r²SCAN+rVV10+SOC run on titanium monosilicide [Cmcm] finished: DOS within ~0.2 eV of E_F = 0.355 states/eV per atom, average Fermi velocity = 3.478 10⁵ m/s
DFT (r2SCAN) run on TaMoVCrC2 [P4mm], -1% uniaxial strain along [110] finished: DOS within ~0.2 eV of E_F = 0.504 states/eV per atom, strain energy = 2.174 meV per atom, axial stress under uniaxial loading (tensile positive) = -5.879 GPa